Simulation summary

| Crystal | Symmetry | Case | Theory | Calculated band gap [eV] |
|---|---|---|---|---|
| rhombohedral Ba1 Ni3 | R-3m, No. 166 | uniaxial ε_[0001] = +2%, ε⊥ = 0 | WC | 0.0 |
| orthorhombic Ag1 Cu1 Fr2 Se4 Ti1 | C222, No. 21 | - | HSE06 | 2.2 |